{"compound": "TiZn2", "space_group": "P63/mmc", "system": "-1.5% uniaxial strain along [11-20]", "method": "PBE", "DOS near E_F (about ±0.4 eV) [states/eV per atom]": 0.670, "spin polarization near E_F [%]": -11.90, "maximum site-projected spin moment [Bohr magnetons]": 0.892, "strain energy [meV/atom]": 1.920, "uniaxial stress σ (positive in tension) [GPa]": -2.689}